First-principles data

| Crystal | Space group | System | Method | Remark | m_h* (harmonic average over directions) [mₑ] |
|---|---|---|---|---|---|
| tetragonal TiZrBa2O6 | P4/mmm | -2% uniaxial strain along [001] | GLLB-SC | doubtful | 1.630 |
| orthorhombic GeSi2O6 | C222 | at 9 GPa | PBEsol | doubtful | 2.363 |